Calculated properties

Within r2SCAN+D3(BJ), tetragonal TaTiTe (P4/nmm, #129) is found to have a lattice parameter along the a axis of 3.453 Å, a unit cell dimension c of 10.51 Å, a calculated density of 9.442 g/cm3, an average nearest-neighbor distance of 2.824 Å and an average distance d_avg from Ta to the 14 nearest atoms of 3.066 Å.

tetragonal ZnFeLa2C (P4/mmm, #123) was studied in r2SCAN, where its lattice parameter along the a axis equals 5.344 Å and its unit cell dimension c equals 3.659 Å.

Within r2SCAN, PdAu5Cu4 (Cmmm) (remark: doubtful: the k-mesh, or the interpolation on it, may be too coarse) is found to have a lattice parameter along the a axis of 4.009 Å, a lattice parameter b of 18.53 Å and a unit cell dimension c of 4.003 Å.

Within r2SCAN, Ta at the Y position in 2H-CuYO2 (1 in 8) is found to have a lattice parameter along the a axis of 3.527 Å, an average of the 6 shortest interatomic distances from the doping site of 2.080 Å and a ΔV/V (per-atom volumes) of -1.890 %.